DFT results

Formula; Space group; Method; Polycrystalline longitudinal elastic wave velocity v_l [km s⁻¹]; Transverse sound velocity v_t of the polycrystalline aggregate [km s⁻¹]; Θ_D (elastic) [K]
orthorhombic TiWN; Imma, #74; PBEsol; 6.217; 3.365; 491.7